DFT results

Formula & Space group & System & Method & Remark & Result \\
\hline
Mg$_2$YSnN & P4/mmm & neutral vacant Y site (Va$_\text{Y}$), 30-atom supercell, referenced to the pure elements & LDA & doubtful: it includes the strain energy of another functional's geometry & formation energy E$_f$ 4.84 eV \\
Y3Pt2Ga4 & C2/m & (001) surface, 15.4 Å film & mTASK & - & mean density of states in a window of roughly ±0.2 eV centred on E$_F$ 0.430 states/eV per atom \\